DFT results

According to r²SCAN+rVV10, a shorted metal-ferroelectric-metal structure of Pca2_1 Hf0.5Zr0.5O2(111) with Ru(0001) as top and bottom electrodes (6 cation planes thick, ordered alloy, hcp Ru strained to fit the film, abrupt single-domain model, polarization counted from cubic fluorite, with La in place of all the outermost cations and 1/2 O removed for each outermost cation at its top interface, polarized away from the top interface, at the interface that the polarization points toward) (remark: not checked against measurements) has a Hf(film)–Ru(electrode) contacts per unit interface area of 13.3 per nm², a smallest interatomic separation between film-side Hf and electrode-side Ru of 3.01 Å and an average Hf–Ru contact length (Hf in the film, Ru in the electrode) of 3.31 Å.